Calculated properties

Ni5GeO4(BO3)2 [#62]
functional: r²SCAN+U
shear modulus: 88 GPa
elastic modulus (E): 230 GPa

Cu2GaTe3 [#44]
functional: r2SCAN
shear modulus: 21 GPa
elastic modulus (E): 56 GPa

Sr6Y2Al4O15 [#5]
functional: r2SCAN
shear modulus: 59 GPa
elastic modulus (E): 148 GPa

MgTa2Ru3 [#123]
functional: r2SCAN
shear modulus: 113 GPa
elastic modulus (E): 283 GPa

Nb3Ir [Pm-3n]
functional: r2SCAN
shear modulus: 111 GPa
elastic modulus (E): 288 GPa

PdInSb [F-43m]
functional: r2SCAN
shear modulus: 24 GPa
elastic modulus (E): 65 GPa

Ba5BiIr4O18 [#1]
functional: r2SCAN
shear modulus: 20 GPa
elastic modulus (E): 51 GPa

ScTe5 [Cmcm]
functional: r²SCAN+rVV10
shear modulus: 12 GPa
elastic modulus (E): 30 GPa